Crystal, Space group, Case, Functional, Result, measured
wurtzite-stannite CdCu2SiSe4, -, -, evGW0@PBEsol, theoretical E_g (direct) 1.153 eV; median energy of optical transitions 5.289 eV, -
indium fluoride, R-3c, in the unit cell of IrF3, GW (G₀W₀@PBEsol), theoretical E_g (direct) 7.728 eV, -
Cs3Tl2GaO6, C2/m, +1.5% biaxial strain in the (010) plane, revPBE0, theoretical E_g (direct) 3.206 eV, -
BiSbOTe2, Cmc2_1, -, PBEsol, theoretical E_g (direct) 0.311 eV, -
Cs3ReO4, I-42m, -, HSE06, theoretical E_g (direct) 3.240 eV; harmonic average of the effective mass of holes over crystal directions 4.209 m_0, -
GaAl4P2As3, R3m, +3.6% shear strain between [11-20] and [0001], HSE06, theoretical E_g (direct) 2.467 eV; strain energy 3.779 meV per atom; tangential stress 1.533 GPa, -
C3H6N8O, P21/c, at 1 GPa, r2SCANh, theoretical E_g (direct) 4.101 eV, -
TlLaSe2, R-3m, -, mBJ, theoretical E_g (direct) 2.093 eV, -
CsY2TlTe4, P-6m2, +2.4% biaxial strain in the (0001) plane, HSE06, "theoretical E_g (direct) 2.611 eV; harmonic average of the effective mass of holes over crystal directions 0.587 m_0; strain energy 7.144 meV per atom; average in-plane normal stress (+ tensile, − compressive) 1.271 GPa", -
NbLu2LaO7, Cmcm, -, HSE06, theoretical E_g (direct) 4.511 eV, -
Bi6S2Te7, C2/m, -, rev-vdW-DF2, theoretical E_g (direct) 0.262 eV, -
C4H10, P21/c, -, HSE06+D3, theoretical E_g (direct) 8.519 eV; harmonic average of the effective mass of holes over crystal directions 3.348 m_0, -
BaHfSb2O8, P-3m1, -, DD-RSH-CAM, theoretical E_g (direct) 6.084 eV; median energy of optical transitions 12.27 eV, -
C3H3N3S3, P-1, at 2 GPa, HSE12s, theoretical E_g (direct) 2.940 eV, -
Rb2KCs3Te6, Imm2, -, PBEsol, theoretical E_g (direct) 1.086 eV, -
LiNbO3-type MgTiO3, R3c, -, HSE06, theoretical E_g (direct) 5.387 eV; harmonic average of the effective mass of holes over crystal directions 1.912 m_0, MgTiO3 (R-3): band gap = 3.7 eV (298 K)